First-principles data

When the aqueous oxidation of the Ge-Ge bond of GeH(GeH3)(SiH3)-GeH3 (a cluster model of SiGe) by HO2⁻ (single-step oxidation in 1 M etchant, 3 extra water molecules treated explicitly) is calculated with ωB97M-V/C-PCM//B3LYP-D4 (remark: this method missed its lab check), the relative Gibbs energy of the pre-reactive complex (25 °C, separated reactants as zero) is 29.9 kJ mol⁻¹ and the relative Gibbs energy of the post-reaction complex (25 °C, separated reactants as zero) is -308.0 kJ mol⁻¹.

When the aqueous cleavage of the Si-O bond of SiH(OSiH3)2-OSiH3 (a cluster model of hydrogen silsesquioxane) by HF2⁻ (3 further explicit waters, etchant at 1 mol/L) is calculated with ωB97M-V/C-PCM//B3LYP-D4 (remark: this method missed its lab check), the relative Gibbs energy of the pre-reactive complex (25 °C, separated reactants as zero) is 43.5 kJ mol⁻¹ and the relative Gibbs energy of the post-reaction complex (25 °C, separated reactants as zero) is 17.2 kJ mol⁻¹.

We ran ωB97M-V/SMD//B3LYP-D4 on the aqueous cleavage of the Si-H bond of Si(OH)-H on an edge of a ten-atom cage cut from silicon and capped with H, as on a (100) face (a cluster model of silicon) by HF (associative pathway, 3 additional explicit waters, etchant concentration 1 mol/L) (remark: this method missed its lab check) and found that its relative Gibbs energy of the pre-reactive complex (25 °C, separated reactants as zero) is 17.6 kJ mol⁻¹, its first transition-state Gibbs energy referenced to infinitely separated reactants (silicon–fluorine bond formation and 2 hydrogen transfers, 25 °C) is 53.6 kJ mol⁻¹, its Gibbs free energy of the intermediate (adduct) relative to the separated reactants at 25 °C is 52.2 kJ mol⁻¹, its Gibbs free energy of TS2 (Si–H bond cleavage with H transfer) relative to the separated reactants at 25 °C is 65.5 kJ mol⁻¹ and its relative Gibbs energy of the post-reaction complex (25 °C, separated reactants as zero) is -72.2 kJ mol⁻¹.

We ran DLPNO-CCSD(T)/CBS//B3LYP-D4 plus ωB97M-V/SMD solvation on Si–Cl bond scission by OH⁻(aq) in the SiH(SiH₃)₂–Cl cluster representing a halogen-etched Si surface (direct mechanism with no adduct intermediate, 3 additional explicit waters, etchant concentration 1 mol/L) (remark: this method missed its lab check) and found that its relative Gibbs energy of the pre-reactive complex (25 °C, separated reactants as zero) is 43.8 kJ mol⁻¹ and its relative Gibbs energy of the post-reaction complex (25 °C, separated reactants as zero) is -79.6 kJ mol⁻¹.

We ran ωB97M-V/C-PCM//B3LYP-D4 on Ge–H bond oxidation in GeH(GeH₃)₂-H (germanium cluster model) by aqueous H₂SO₅ (3 more explicit waters, c(etchant) = 1 mol/L, etchant preassembled, oxidation in one step) (remark: this method missed its lab check) and found that its relative Gibbs energy of the pre-reactive complex (25 °C, separated reactants as zero) is 38.0 kJ mol⁻¹ and its relative Gibbs energy of the post-reaction complex (25 °C, separated reactants as zero) is -359.9 kJ mol⁻¹.

We ran r2SCAN-D4/SMD//B3LYP-D4 on the cleavage of the Si–N bond of the silicon nitride cluster model Si(OH)₃-N(SiH₃)₂ by HCl in aqueous solution (explicit solvation by 3 extra waters, 1 molar etchant in preassociated form, direct channel, not via an adduct) (remark: this method missed its lab check) and found that its relative Gibbs energy of the pre-reactive complex (25 °C, separated reactants as zero) is 12.6 kJ mol⁻¹, its ΔG‡ relative to separated reactants (Si-Cl forming, Si-N breaking, 25 °C) is 64.2 kJ mol⁻¹ and its relative Gibbs energy of the post-reaction complex (25 °C, separated reactants as zero) is 20.4 kJ mol⁻¹.

When the aqueous cleavage of the Si-O bond of Si(CH2SiH3)(OH)2-OSiH3 (a cluster model of a low-k film or a silane's monolayer) by HF with H3O⁺ (3 additional explicit water molecules, 1 M preassociated etchant, associative pathway) is calculated with ωB97M-V/SMD//B3LYP-D4 (remark: this method missed its lab check), the relative Gibbs energy of the pre-reactive complex (25 °C, separated reactants as zero) is 18.5 kJ mol⁻¹, the first transition-state Gibbs energy referenced to infinitely separated reactants (silicon–fluorine bond formation and 3 hydrogen transfers, 25 °C) is 68.6 kJ mol⁻¹, the relative free energy ΔG of the adduct IM1 at 25 °C (separated reactants taken as zero) is 26.9 kJ mol⁻¹, the ΔG(separated reactants → adduct Int2) at 25 °C is 21.5 kJ mol⁻¹, the relative Gibbs energy of the third transition state (hydrogen transfer, 25 °C, separated reactants = 0) is 46.7 kJ mol⁻¹ and the Gibbs free energy of the third intermediate (adduct) relative to the separated reactants at 25 °C is 40.4 kJ mol⁻¹.

We ran LC-ωPBE-D3(BJ)/SMD//B3LYP-D4 on the aqueous cleavage of the Si-O bond of Si(OSi(OH)3)2F-OSi(OH)3 (a cluster model of SiO2) by HF with H3O⁺ (3 additional explicit water molecules, 1 M preassociated etchant, associative pathway) (remark: this method missed its lab check) and found that its relative Gibbs energy of the pre-reactive complex (25 °C, separated reactants as zero) is 22.9 kJ mol⁻¹, its relative Gibbs energy of TS1 (Si-F bond forming and H transfer, 25 °C, separated reactants taken as zero) is 71.6 kJ mol⁻¹, its Gibbs free energy of the intermediate (adduct) relative to the separated reactants at 25 °C is 59.7 kJ mol⁻¹ and its relative Gibbs energy of the post-reaction complex (25 °C, separated reactants as zero) is 27.9 kJ mol⁻¹.

When the reaction Si(OH)₃-OH + HF + H₃O⁺ (Si–O cleavage, aq) (3 additional explicit water molecules, 1 M preassociated etchant, associative pathway) is calculated with ωB97M-V/SMD//B3LYP-D4 (remark: this method missed its lab check), the relative Gibbs energy of the pre-reactive complex (25 °C, separated reactants as zero) is 25.6 kJ mol⁻¹, the first transition-state Gibbs energy referenced to infinitely separated reactants (silicon–fluorine bond formation and 3 hydrogen transfers, 25 °C) is 59.3 kJ mol⁻¹, the Gibbs free energy of the intermediate (adduct) relative to the separated reactants at 25 °C is 13.0 kJ mol⁻¹, the ΔG‡(TS2) with respect to the separated reactants for Si–O bond scission at 25 °C is 20.5 kJ mol⁻¹ and the relative Gibbs energy of the post-reaction complex (25 °C, separated reactants as zero) is -2.8 kJ mol⁻¹.

When the aqueous cleavage of the Si-O bond of Si(CH3)3-OSi(OH)3 (a cluster model of a silylated oxide or low-k film) by OH⁻ (3 further explicit waters, etchant at 1 mol/L, associative path) is calculated with ωB97M-V/C-PCM//B3LYP-D4 (remark: this method missed its lab check), the relative Gibbs energy of the pre-reactive complex (25 °C, separated reactants as zero) is -9.8 kJ mol⁻¹, the ΔG of TS1 for Si-O bond formation at 25 °C with respect to the separate reactants is 69.3 kJ mol⁻¹, the Gibbs free energy of the intermediate (adduct) relative to the separated reactants at 25 °C is 58.8 kJ mol⁻¹, the ΔG‡(TS2) with respect to the separated reactants for Si–O bond scission at 25 °C is 68.6 kJ mol⁻¹ and the relative Gibbs energy of the post-reaction complex (25 °C, separated reactants as zero) is 2.8 kJ mol⁻¹.

We ran ωB97M-V/SMD//B3LYP-D4 on the aqueous cleavage of the Si-O bond of Si(OH)3-OC2H5 (a cluster model of deposited SiO2) by F⁻ (3 further explicit waters, etchant at 1 mol/L, associative path) (remark: this method missed its lab check) and found that its relative Gibbs energy of the pre-reactive complex (25 °C, separated reactants as zero) is 14.5 kJ mol⁻¹, its ΔG of TS1 for Si-F bond formation at 25 °C with respect to the separate reactants is 37.5 kJ mol⁻¹, its Gibbs free energy of the intermediate (adduct) relative to the separated reactants at 25 °C is 23.3 kJ mol⁻¹, its free energy of the second transition state (Si–O bond breaking and 2 hydrogen transfers) with respect to the isolated reactants at 25 °C is 74.6 kJ mol⁻¹ and its relative Gibbs energy of the post-reaction complex (25 °C, separated reactants as zero) is 26.9 kJ mol⁻¹.

We ran LC-ωPBE-D3(BJ)/SMD//B3LYP-D4 on the aqueous cleavage of the Ta-O bond of TaO(OH)2-OTaO(OH)2 (a cluster model of Ta2O5) by water (helped by NH3) (3 further explicit waters, etchant at 1 mol/L, hydrolysis) (remark: this method missed its lab check; includes the metal's uptake of water; the metal may hold too few waters; forms with a further bridge, which can be much lower, were left out) and found that its relative Gibbs energy of the pre-reactive complex (25 °C, separated reactants as zero) is -93.1 kJ mol⁻¹ and its relative Gibbs energy of the post-reaction complex (25 °C, separated reactants as zero) is -30.6 kJ mol⁻¹.

We ran ωB97M-V/C-PCM//B3LYP-D4 on the aqueous cleavage of the B-O bond of [B(OH)2F-OSiH3]⁻ (a cluster model of borosilicate glass) by acid hydrolysis with H3O⁺ (3 further explicit waters, etchant at 1 mol/L, dissociative path) (remark: this method missed its lab check) and found that its relative Gibbs energy of the pre-reactive complex (25 °C, separated reactants as zero) is -30.4 kJ mol⁻¹, its Gibbs energy of the first transition state relative to the separated reactants (B-O breaks, 25 °C) is -0.4 kJ/mol, its Gibbs free energy of the intermediate (bond cleaved, nothing in its place) relative to the separated reactants at 25 °C is -21.8 kJ mol⁻¹, its G(TS2) − ΣG(isolated reactants) for the B–O bond-forming step at 25 °C is -3.4 kJ mol⁻¹ and its relative Gibbs energy of the post-reaction complex (25 °C, separated reactants as zero) is -14.3 kJ mol⁻¹.

When the aqueous etching reaction in which HF acts with HCl to split the Si–N bond of Si(NHSiH₃)₂F-NHSiH₃ (a model cluster for Si3N4) (3 additional explicit water molecules, 1 M preassociated etchant, associative pathway) is calculated with ωB97M-V/SMD//B3LYP-D4 (remark: this method missed its lab check), the relative Gibbs energy of the pre-reactive complex (25 °C, separated reactants as zero) is 18.2 kJ mol⁻¹, the ΔG of TS1 for Si-F bond formation at 25 °C with respect to the separate reactants is 25.3 kJ mol⁻¹, the relative free energy ΔG of the adduct IM1 at 25 °C (separated reactants taken as zero) is -19.6 kJ mol⁻¹, the relative free energy of the second transition structure (H transfer) at 25 °C, with the sum of the isolated reactants set to zero is -14.3 kJ mol⁻¹, the ΔG(separated reactants → adduct Int2) at 25 °C is -31.0 kJ mol⁻¹ and the ΔG‡ for Si-O bond formation via TS3 measured from the separated reactants at 25 °C is -19.0 kJ mol⁻¹.

When the aqueous oxidation of the Ge-Ge bond of Ge(GeH3)(SiH3)(OH)-GeH3 (a cluster model of SiGe) by HO2⁻ (single-step oxidation in 1 M etchant, 3 extra water molecules treated explicitly) is calculated with ωB97M-V/SMD//B3LYP-D4 (remark: this method missed its lab check), the relative Gibbs energy of the pre-reactive complex (25 °C, separated reactants as zero) is 11.3 kJ mol⁻¹, the Gibbs energy of the transition state relative to the separated reactants (2 Ge-O bonds form, Ge-Ge breaks, O-O breaks and H transfer, 25 °C) is 82.3 kJ/mol and the relative Gibbs energy of the post-reaction complex (25 °C, separated reactants as zero) is -345.3 kJ mol⁻¹.

We ran ωB97M-V/C-PCM//B3LYP-D4 on the cleavage of the Si–N bond of the silicon nitride cluster model Si(OH)₃-NHSiH₃ by HF in aqueous solution (associative pathway, 3 additional explicit waters, etchant concentration 1 mol/L) (remark: this method missed its lab check) and found that its relative Gibbs energy of the pre-reactive complex (25 °C, separated reactants as zero) is 19.5 kJ mol⁻¹, its ΔG of TS1 for Si-F bond formation at 25 °C with respect to the separate reactants is 48.4 kJ mol⁻¹, its Gibbs free energy of the intermediate (adduct) relative to the separated reactants at 25 °C is -11.1 kJ mol⁻¹, its ΔG‡(TS2) with respect to the separated reactants for Si–N bond scission at 25 °C is -3.0 kJ mol⁻¹ and its relative Gibbs energy of the post-reaction complex (25 °C, separated reactants as zero) is -36.6 kJ mol⁻¹.

When the aqueous cleavage of the Ta-O bond of TaO(OH)2-OTaO(OH)2 (a cluster model of Ta2O5) by NH3 (3 further explicit waters, etchant at 1 mol/L, a path on which the metal first binds the new group) is calculated with r2SCAN-D4/SMD//B3LYP-D4 (remark: this method missed its lab check; includes the metal's uptake of water; the metal may hold too few waters; forms with a further bridge, which can be much lower, were left out), the relative Gibbs energy of the pre-reactive complex (25 °C, separated reactants as zero) is -82.3 kJ mol⁻¹, the ΔG of TS1 for Ta-N bond formation at 25 °C with respect to the separate reactants is -21.7 kJ mol⁻¹, the Gibbs free energy of the intermediate (bond intact, new non-water ligand on the metal) relative to the separated reactants at 25 °C is -82.9 kJ mol⁻¹, the ΔG‡(TS2) with respect to the separated reactants for Ta–O bond scission at 25 °C is -14.6 kJ mol⁻¹ and the relative Gibbs energy of the post-reaction complex (25 °C, separated reactants as zero) is -49.5 kJ mol⁻¹.

When the oxidation of the Ge–Si bond in Ge(OSiH₃)(SiH₃)₂-SiH₃ (a cluster model of SiGe beneath its native oxide) by HO₂⁻ in aqueous solution (microsolvated by 3 additional H2O, c(etchant) = 1 mol/L, oxidation in multiple steps) is calculated with ωB97M-V/SMD//B3LYP-D4 (remark: this method missed its lab check), the relative Gibbs energy of the pre-reactive complex (25 °C, separated reactants as zero) is 17.4 kJ mol⁻¹, the relative free energy ΔG of the adduct IM1 at 25 °C (separated reactants taken as zero) is 1.2 kJ mol⁻¹, the Gibbs energy of the second transition state relative to the separated reactants (Si-O forms and Ge-O breaks, 25 °C) is 17.4 kJ/mol, the Gibbs energy of the second intermediate relative to the separated reactants (with the bond whole, 25 °C) is -3.3 kJ/mol, the Gibbs energy of the third transition state relative to the separated reactants (Ge-O forms, Ge-Si breaks, O-O breaks and H transfer, 25 °C) is 20.4 kJ/mol and the relative Gibbs energy of the post-reaction complex (25 °C, separated reactants as zero) is -437.8 kJ mol⁻¹.

We ran r2SCAN-D4/SMD//B3LYP-D4 on Ge-Si bond oxidation in an aqueous medium with HO₂⁻ as the oxidant (SiGe represented by a GeH(SiH₃)(OH)-SiH₃ cluster) (microsolvated by 3 additional H2O, c(etchant) = 1 mol/L, oxidation in multiple steps) (remark: this method missed its lab check) and found that its relative Gibbs energy of the pre-reactive complex (25 °C, separated reactants as zero) is 17.3 kJ mol⁻¹, its intermediate Gibbs free energy w.r.t. reactants at infinite separation (unbroken bond, 25 °C) is 2.5 kJ mol⁻¹, its Gibbs energy of the second transition state relative to the separated reactants (Ge-O forms, Ge-Si breaks and O-O breaks, 25 °C) is 0.7 kJ/mol and its relative Gibbs energy of the post-reaction complex (25 °C, separated reactants as zero) is -447.3 kJ mol⁻¹.

We ran ωB97M-V/SMD//B3LYP-D4 on the oxidation of a model Si(100) site by HO₂⁻ in water (Si-Si bond of Si(OH)₂-Si, edge of a Si10 cage with H caps) (microsolvated by 3 additional H2O, c(etchant) = 1 mol/L, oxidation in multiple steps) (remark: this method missed its lab check) and found that its relative Gibbs energy of the pre-reactive complex (25 °C, separated reactants as zero) is -17.8 kJ mol⁻¹, its ΔG of TS1 for Si-O bond formation at 25 °C with respect to the separate reactants is 15.0 kJ mol⁻¹, its Gibbs free energy of the intermediate (adduct) relative to the separated reactants at 25 °C is -4.5 kJ mol⁻¹, its Gibbs free energy of TS2 (Si–O formation, Si–Si and O–O cleavage, H transfer) relative to the separated reactants at 25 °C is 6.9 kJ mol⁻¹ and its relative Gibbs energy of the post-reaction complex (25 °C, separated reactants as zero) is -535.2 kJ mol⁻¹.

We ran PBE0-D3(BJ)/SMD//B3LYP-D4 on the aqueous oxidation of the Ge-Ge bond of GeH2(OH)-GeH3 (a cluster model of germanium) by H2O2 (3 further explicit waters, etchant at 1 mol/L, multistep oxidation) (remark: this method missed its lab check) and found that its relative Gibbs energy of the pre-reactive complex (25 °C, separated reactants as zero) is 16.6 kJ mol⁻¹, its Gibbs free energy of the intermediate (adduct) relative to the separated reactants at 25 °C is 90.7 kJ mol⁻¹, its G(TS2) − G(separated reactants) at 25 °C (TS2: Ge–O formation, Ge–Ge and O–O cleavage) is 137.7 kJ mol⁻¹ and its relative Gibbs energy of the post-reaction complex (25 °C, separated reactants as zero) is -341.5 kJ mol⁻¹.

When the aqueous cleavage of the Si-H bond of Si-H at a corner of a ten-atom cage cut from silicon and capped with H, as on a (111) face (a cluster model of silicon) by OH⁻ (3 further explicit waters, etchant at 1 mol/L, associative path) is calculated with ωB97M-V/SMD//B3LYP-D4 (remark: this method missed its lab check), the relative Gibbs energy of the pre-reactive complex (25 °C, separated reactants as zero) is 29.8 kJ mol⁻¹, the ΔG of TS1 for Si-O bond formation at 25 °C with respect to the separate reactants is 60.0 kJ mol⁻¹, the Gibbs free energy of the intermediate (adduct) relative to the separated reactants at 25 °C is 27.6 kJ mol⁻¹, the Gibbs free energy of TS2 (Si–H cleavage and 2 H transfers) relative to the separated reactants at 25 °C is 98.5 kJ mol⁻¹ and the relative Gibbs energy of the post-reaction complex (25 °C, separated reactants as zero) is -56.7 kJ mol⁻¹.

When borosilicate glass B-O scission by NH₂O⁻ (aqueous, cluster model B(OH)₂-OSi(OH)₃) (associative pathway, 3 additional explicit waters, etchant concentration 1 mol/L) is calculated with PBE0-D3(BJ)/SMD//B3LYP-D4 (remark: this method missed its lab check), the relative Gibbs energy of the pre-reactive complex (25 °C, separated reactants as zero) is -43.4 kJ mol⁻¹, the ΔG of TS1 for B-O bond formation at 25 °C with respect to the separate reactants is -6.0 kJ mol⁻¹, the Gibbs free energy of the intermediate (adduct) relative to the separated reactants at 25 °C is -42.9 kJ mol⁻¹, the ΔG‡(TS2) with respect to the separated reactants for B–O bond scission at 25 °C is 5.5 kJ mol⁻¹ and the relative Gibbs energy of the post-reaction complex (25 °C, separated reactants as zero) is -6.7 kJ mol⁻¹.

We ran r2SCAN-D4/SMD//B3LYP-D4 on the aqueous cleavage of the Si-H bond of Si(SiH3)2(OH)-H (a cluster model of silicon) by HF (3 further explicit waters, etchant at 1 mol/L, associative path) (remark: this method missed its lab check) and found that its relative Gibbs energy of the pre-reactive complex (25 °C, separated reactants as zero) is 16.4 kJ mol⁻¹, its Gibbs free energy of the intermediate (adduct) relative to the separated reactants at 25 °C is 55.8 kJ mol⁻¹, its Gibbs free energy of TS2 (Si–H bond cleavage with H transfer) relative to the separated reactants at 25 °C is 48.6 kJ mol⁻¹ and its relative Gibbs energy of the post-reaction complex (25 °C, separated reactants as zero) is -69.4 kJ mol⁻¹.